| Formula | Case | Theory | Remark | Excess energy over the rutile-type (P42/mnm) bulk crystal [meV per cation] |
|---|---|---|---|---|
| free-standing rutile (P42/mnm) TiO2(100) slab with 8 cation layers | clean surface | PBEsol on r²SCAN+rVV10 geometries | not checked against measurements; these methods wrongly put other TiO2 phases below rutile | 172.3 |